DFT results

According to DFT-HSE06, a Cd substitutional on In (Cd<sub>In</sub>) in Zn<sub>3</sub>InGaO<sub>6</sub> (R3m) (1/4 substitution) (remark: doubtful) has a net spin magnetisation per cell of 1 Bohr magnetons.

At the PBEsol+U level, a N substitutional on O (N<sub>O</sub>) (next to 3 Mn) in Cd<sub>2</sub>Mn<sub>3</sub>O<sub>8</sub> (P6<sub>3</sub>mc) (1/16 substitution) (remark: doubtful) shows a net spin magnetisation per cell of 17 Bohr magnetons and a maximum local spin moment of 3.188 Bohr magnetons.

At the DFT-PBEsol level, P substituting for O (site 1 of 5) in HfWO5 (Pmc21) (10% P) shows a net spin magnetisation per cell of 1 Bohr magnetons and a maximum local spin moment of 0.371 Bohr magnetons.

According to DFT-PBE, a neutral native N interstitial (N<sub>i</sub>) in Sc<sub>2</sub>InN<sub>3</sub> (P-3m1) (in-plane biaxial strain of +3%, (0001) orientation (pseudocubic {111}), 24-atom simulation cell) has a net spin magnetisation per cell of 1 Bohr magnetons and a maximum local spin moment of 0.258 Bohr magnetons.

According to r2SCAN+rVV10, a P substitutional on O (P<sub>O</sub>) (next to 2 Ti) in Ba<sub>3</sub>ZrTi<sub>2</sub>O<sub>9</sub> (Amm2) (doped with 11.1% phosphorus) (remark: doubtful: the moment doesn't fit the electron count, so bands are partly filled on this k-mesh) has a net spin magnetisation per cell of 0.714 Bohr magnetons and a maximum local spin moment of 0.286 Bohr magnetons.

According to DFT (LDA), a Cl substitutional on Se (Cl<sub>Se</sub>) (site 8 of 8) in ordered In<sub>0.125</sub>Ga<sub>0.875</sub>Se (Pm) (doped with 6.25% chlorine) (remark: doubtful: the moment doesn't fit the electron count, so bands are partly filled on this k-mesh) has a net spin magnetisation per cell of 0.601 Bohr magnetons and a maximum local spin moment of 0.188 Bohr magnetons.

At the DFT-r2SCAN level, Nb substituting for Hf (site 1 of 2) in HfSiC2 (Cm) (under -1.5% of biaxial strain in the (11-20) plane (on the ordered crystal's own axes), 1 in 8) shows a net spin magnetisation per cell of 1 Bohr magnetons and a maximum local spin moment of 0.095 Bohr magnetons.

At the DFT-PBEsol level, a neutral Sc-site vacancy (V<sub>Sc</sub>) in ScAlCS (Pmm2) (32-atom simulation cell) shows a net spin magnetisation per cell of 0.998 Bohr magnetons and a maximum local spin moment of 0.192 Bohr magnetons.

At the WC level, Pb substituting for Li in LiCl (R-3m) (under +1% of biaxial strain in the (111) plane, 1 in 16) shows a net spin magnetisation per cell of 1 Bohr magnetons and a maximum local spin moment of 0.482 Bohr magnetons.

At the PBE+D3(BJ) level, a neutral Bi interstitial in CuBiSCl2 (Cmcm) (30-atom cell) (remark: doubtful) shows a net spin magnetisation per cell of 0.271 Bohr magnetons and a maximum local spin moment of 0.069 Bohr magnetons.

According to AM05, a neutral Si-site vacancy (V<sub>Si</sub>) in Y<sub>2</sub>GeSiO<sub>7</sub> (Cm) (55-atom simulation cell) has a net spin magnetisation per cell of 4 Bohr magnetons and a maximum local spin moment of 1.099 Bohr magnetons.

According to DFT (LDA), a Cd substitutional on Ga (Cd<sub>Ga</sub>) (site 3 of 4) in ordered GaTe<sub>0.75</sub>Se<sub>0.25</sub> (P3m1) (doped with 6.25% cadmium) (remark: doubtful: a missing or small moment may come from starting with too little spin, or none) has a net spin magnetisation per cell of 0.000 Bohr magnetons and a maximum local spin moment of 0.000 Bohr magnetons.